Computed values

- an O vacancy with added Cl near the interface of amorphous HfO2 on amorphous InGaZnO4, 5.7 Å into the amorphous HfO2 from interface 1: HSE06 hybrid DFT (remark: one site in one model; the defect moves or rebonds away from this site; this method missed its lab check) Fermi-contact term A_iso for O-17, atom of highest spin density, q = +2 -59.6 MHz
- O interstitial near the m-HfO2(001)/a-SiO2 interface, 2.1 Å into the monoclinic HfO2 from interface 1, bonded to 1 O at charge +2, bonded to 1 Hf + 2 Si at charge -2: HSE06 hybrid DFT (remark: one site in one model; the defect moves or rebonds away from this site; its depth differs with its charge; this method missed its lab check) Fermi-contact term A_iso for O-17, atom of highest spin density, q = +2 -41.2 MHz